Calculated properties

| compound | space group | system | method | remark | result | lab value |
|---|---|---|---|---|---|---|
| RbKNaAs | F-43m | - | r²SCAN | - | hole effective mass (harmonic mean over directions) 0.425 m_0 | - |
| Ti2BC | Amm2 | - | r²SCAN | - | lowest ω_opt(Γ) (< 0 if imaginary) 305.6 cm^-1 | - |
| monoclinic Ga2O3 | - | +2% biaxial strain in (001), no Poisson relaxation | B3PW91 | - | calculated energy band gap 4.04 eV | unstrained Ga2O3 (C2/m): band gap 4.9 eV (direct) |
| ZnAg2TiS4 | I-4 | - | MACE-MPA-0 (machine-learned potential) | - | lowest ω_opt(Γ) (< 0 if imaginary) 46.96 cm^-1 | - |
| ordered Al0.5In1.5O3 | R3 | - | r2SCAN+rVV10 | doubtful | hole effective mass (harmonic mean over directions) 2.687 m_0 | - |
| RbMgSbI6 | P312 | - | r2SCAN-L | - | average volume per atom 45.3 Å³/atom | - |
| ordered Rb0.5K0.5AgSe | P4mm | - | r²SCAN | - | lowest ω_opt(Γ) (< 0 if imaginary) 36.49 cm^-1 | - |
| La2ZnPdO6 | R-3 | - | GGA-PBEsol | - | CBM effective mass 1.81 m_0 | - |
| Sn3PbSi2 | Imm2 | +3.6% biaxial strain in the (100) plane, other dimensions held | r²SCAN | - | density of states within about 0.2 eV of the Fermi energy 0.120 states/eV per atom; E_strained − E_unstrained 26.89 meV/atom; ⟨σ_∥⟩ (tension positive) 3.522 GPa | - |
| Co3Al | Fm-3m | - | LDA+SOC | - | density of states within about 0.2 eV of the Fermi energy 1.399 states/eV per atom; maximum spin magnetic moment on a single atom 1.536 Bohr magnetons; maximum on-site orbital magnetic moment (absolute value) 0.095 Bohr magnetons | - |
| In3AsS2 | Immm | - | GGA-PBEsol | - | compression modulus 68 GPa | - |
| NaYAs2O7 | C2 | ε_[100] = +2%, uniaxial | GGA-PBEsol | - | E_strained − E_unstrained 1.427 meV/atom; uniaxial stress (tension positive) 1.585 GPa | - |
| CoCuSn8 | C222 | - | GGA-PBEsol | - | calculated energy band gap 0.00 eV | - |
| Ni3InSn2 | P6/mmm | +3% biaxial strain in the (0001) plane, other dimensions held | r²SCAN | without LO-TO splitting | highest-frequency Γ mode without LO–TO splitting 229 cm^-1 | - |
| 15R-SiC | R3m | +1.6% biaxial strain in the (11-20) plane | vdW-DF-C09 | - | E_strained − E_unstrained 8.999 meV/atom; ⟨σ_∥⟩ (tension positive) 8.281 GPa | - |
| ScZr2N3 | C2/m | - | r²SCAN | - | density of states within about 0.4 eV of the Fermi energy 0.270 states/eV per atom | - |
| Sc3Co6Cd2In | C2/m | - | r²SCAN | - | average volume per atom 15.3 Å³/atom | - |
| Ca2Al3Ge | P-6m2 | - | GGA-PBEsol | - | compression modulus 44 GPa | - |
| MgPb4TeS3Se | Cm | - | GGA-PBEsol | - | hole effective mass (harmonic mean over directions) 0.228 m_0; Voigt–Reuss–Hill shear modulus 27.55 GPa; Young's modulus (Voigt–Reuss–Hill average) 70.11 GPa; highest zone-center phonon frequency of the computed cell 219.5 cm^-1; MgPb4S4Se–MgPb4Te4Se mixing energy (C2/m endmembers as reference) 22.84 meV/atom; ν_VRH 0.273 | - |
| Bi2S2Se | R-3m | ε_[1-100] = -0.8%, uniaxial | rVV10 | - | lowest ω_opt(Γ) (< 0 if imaginary) 41.41 cm^-1 | - |
| HfPtO4 | I4_1md | - | r²SCAN | - | hole effective mass (harmonic mean over directions) 1.617 m_0 | - |
| LaPdCu2 | R3m | - | HSE | - | average volume per atom 19.8 Å³/atom | - |
| CsPbBiCl6 | P312 | - | PET-MAD-S 1.6 (machine-learned potential) | - | compression modulus 12 GPa | - |
| Ba2LaNbO6 | C2/m | uniaxial ε_[010] = +2%, ε_⊥ = 0 | DD-RSH-CAM+SOC | - | calculated direct gap E_g,dir 5.789 eV | - |